Compound; Space group; Method; V/N [Å³ per atom]
tetragonal HgCdSeTe; No. 115; PET-OMat-S (machine-learned potential); 33.4
monoclinic Ga₂Sn₄BiAs; No. 5; PET-OMat-S (machine-learned potential); 32.9